Formula & Case & Functional & Remark & Result \\
\hline
bare Ir(111) & Pt atom (in C9H15Pt; bonded to 8 C) of the adsorbed product of the step Pt(MeCp)Me3 → C9H15Pt* + H* (Pt(MeCp)Me3 dissociates at a C-H bond of the ring's methyl), coverage 0.98 per nm² & r²SCAN ΔSCF on r²SCAN+rVV10 geometries & not checked against measurements; the product may have lower forms; less sure for a transition metal in a compound & initial-state part of the Pt 4f7/2 shift (relative to Pt bonded to 8 C in gaseous Pt(MeCp)Me3, after adding the adsorbate-free surface's work function) 2.41 eV \\
*CHOH → *COH + *H on C54-TiSi$_{2}$(111) (Si-terminated) & - & rev-vdW-DF2 & not checked against measurements & reaction energy (each species adsorbed separately) 0.14 eV \\